DFT results

r²SCAN gives SrLiPO4 (P6_1) an rms displacement of O along c at 298 K of 0.103 angstrom and a u_rms of O perpendicular to c at 298 K of 0.103 angstrom.